Calculations on the V_Ti–B complex in TiSi<sub>2</sub> (Cmcm) (B (3 Si, 3 Ti neighbours), host Si moved off lattice sites, vacancy formation included, B vs. B<sub>2</sub>H<sub>6</sub> minus released H<sub>2</sub>, Ti vs. elemental Ti) with r2SCAN+rVV10 on rescaled r2SCAN geometries (remark: not checked against measurements) yield a dissolution energy neglecting zero-point vibrations of 4.52 eV and a ZPE-corrected solution energy (ZPE from r2SCAN) of 4.17 eV.
Calculations on one N2 molecule in Zr<sub>2</sub>Al<sub>2</sub>O<sub>7</sub> glass (deepest energy well in a single cell, centered 1.86 Å from the closest atom of the undisturbed matrix, with a closest contact of 2.28 Å between N and O) with rev-vdW-DF2 on r2SCAN+rVV10 geometries (remark: not checked against measurements; a learned potential made the glass; for the intact gas, which may also react with the glass) yield a solution energy (relative to the free gas, negative if bound) of 2.65 eV.